PBEsol run on tetragonal CaCu2AlS4 in No. 121 (remark: doubtful) finished: electrical resistivity at 300 K = 142.3 μΩ cm